Calculated properties

Within hybrid DFT (HSE06), Ba<sub>3</sub>Pd<sub>3</sub>Zn<sub>3</sub>Ga<sub>2</sub>Si (space group Cm, monoclinic) (remark: doubtful) is found to have a mixing enthalpy with respect to R3m BaPdZnGa and R3m BaPdZnSi of 4.177 meV per atom.